Simulation summary

formula  space group  system  method  result
monoclinic CdZn3Pd3Ba3Si2  Cm, No. 8  -  rev-vdW-DF2  DOS within ~0.4 eV of EF 0.573 states/eV per atom
tetragonal RhIr3Cr4  I4/mmm, No. 139  -  MS-PBEl  DOS within ~0.4 eV of EF 0.932 states/eV per atom
trigonal Sn7Ge3PbSi  P3m1, No. 156  -  hybrid DFT (HSE06)  DOS within ~0.4 eV of EF 0.047 states/eV per atom; energy of mixing ΔE_mix (reference states: Sn7Ge3Si2 and Sn7Ge3Pb2, both in space group P3m1) 4.067 meV/atom
cubic BiY3O  Pm-3m, No. 221  -  hybrid DFT (HSE06)  DOS within ~0.4 eV of EF 0.844 states/eV per atom; largest normal-mode wavenumber at the simulation cell's Brillouin-zone center 329.5 1/cm
trigonal Al4In2N3As3  P3m1, No. 156  -  DFT (r2SCAN)  DOS within ~0.4 eV of EF 0.069 states/eV per atom
rhombohedral Y2GeSe  R-3m, No. 166  -  WC  DOS within ~0.4 eV of EF 0.266 states/eV per atom
monoclinic AuTa5  P2/m, No. 10  -  HSEsol  DOS within ~0.4 eV of EF 0.726 states/eV per atom
Y2CuAgSn  Pm  -  DFT-PBEsol  DOS within ~0.4 eV of EF 0.671 states/eV per atom; largest normal-mode wavenumber at the simulation cell's Brillouin-zone center 195.5 1/cm
orthorhombic cobalt disilicide  Cmce, No. 64  -  DFT-PBEsol  DOS within ~0.4 eV of EF 0.307 states/eV per atom
Zr3TaC  Pm-3m  -  OFR2  DOS within ~0.4 eV of EF 0.959 states/eV per atom
tetragonal Zn2WTi3  P4/mmm, No. 123  -  DFT (LDA)  DOS within ~0.4 eV of EF 0.908 states/eV per atom
cubic Cu3HfS4  P-43m, No. 215  -  r²SCAN-L  DOS within ~0.4 eV of EF 0.755 states/eV per atom
orthorhombic Co2NbB2  Fmmm, No. 69  -  DFT-PBEsol  DOS within ~0.4 eV of EF 0.637 states/eV per atom
hexagonal Li5Na  P-62m, No. 189  -  DFT (r2SCAN)  DOS within ~0.4 eV of EF 0.438 states/eV per atom; alloy formation energy referenced to the P63/mmc phases of sodium and lithium 29.65 meV/atom
orthorhombic TiGe  Cmcm, No. 63  -  DFT-PBEsol  DOS within ~0.4 eV of EF 0.527 states/eV per atom
cubic Cu3Ti  Pm-3m, No. 221  -  HISS  DOS within ~0.4 eV of EF 0.504 states/eV per atom; degree of spin polarisation around EF 30.67 %; maximum local spin moment 1.639 μ_B
cubic GaTi3C  Pm-3m, No. 221  -  BEEF-vdW  DOS within ~0.4 eV of EF 0.704 states/eV per atom
monoclinic Sn2TiS2Se4  C2/m, No. 12  -  BEEF-vdW  DOS within ~0.4 eV of EF 0.232 states/eV per atom
monoclinic Pt8La2CaSr  C2/m, No. 12  -  hybrid DFT (HSE06)  DOS within ~0.4 eV of EF 0.519 states/eV per atom
tetragonal InAu2Ca  I4/mmm, No. 139  -  DFT-PBEsol  DOS within ~0.4 eV of EF 0.366 states/eV per atom; largest normal-mode wavenumber at the simulation cell's Brillouin-zone center 207.9 1/cm
Zr4Mo4Al3Ga  Amm2  +2.4% biaxial strain in the (001) plane  mBEEF  DOS within ~0.4 eV of EF 0.538 states/eV per atom; mean biaxial stress (tension positive) 6.812 GPa
orthorhombic MoTiTe4  Pmmn, No. 59  at the lattice parameters of ZrMoTe4  SCAN+rVV10  DOS within ~0.4 eV of EF 0.650 states/eV per atom
tetragonal Mg3ScLuLa  I4/mmm, No. 139  -  DFT-PBEsol  DOS within ~0.4 eV of EF 1.062 states/eV per atom
La3Tl2Ga  P-3m1  -  PBEsol+D3(BJ)  DOS within ~0.4 eV of EF 0.867 states/eV per atom